| compound | symmetry | case | functional | remark | highest phonon wavenumber at q = 0 (without LO–TO splitting) [1/cm] |
|---|---|---|---|---|---|
| Cd3Pt4Li | I4/mmm | on the lattice of Cd3Pt4In | r2SCAN | without LO-TO splitting | 315 |